Computed values

## monoclinic dysprosium niobate
HSEsol results
magnetization M: 0.8 μB/atom